Simulation summary

Ba12SrAu7 (R-3), (10-10) surface; r2SCAN; surface energy σ 0.4 J/m2
Nb2Ni3Si (P63/mmc), (10-13) surface; r2SCAN; surface energy σ 2.6 J/m2
CaRhIn (Pnma), (112) surface; r2SCAN+rVV10; surface energy σ 1.2 J/m2
Cd2Ga2Se5 (No. 4), (20-1) facet; r2SCAN+rVV10; surface energy σ 0.5 J/m2
C3GeTi4 (No. 194), (10-11) facet; r2SCAN; surface energy σ 2.3 J/m2
B2Ni5 (No. 15), (100) facet, no spin; PBEsol; surface energy σ 2.9 J/m2
Ba16Cu31O32Tl (No. 12), (10-1) facet; r2SCAN (remark: may be polar); surface energy σ 0.6 J/m2
Al4C4Th (No. 164), (01-13) facet; r2SCAN; surface energy σ 1.5 J/m2
Zn5In2Te8 (I-4m2), (301) surface; r2SCAN+rVV10 (remark: may be polar); surface energy σ 0.5 J/m2
BeIn2Se4 (No. 82), (100) facet; r2SCAN+rVV10; surface energy σ 0.6 J/m2
Cl6K3Mo (No. 14), (010) facet; r2SCAN+U+rVV10; surface energy σ 0.3 J/m2
BeP2Ti3 (No. 62), (102) facet; r2SCAN+rVV10; surface energy σ 2.4 J/m2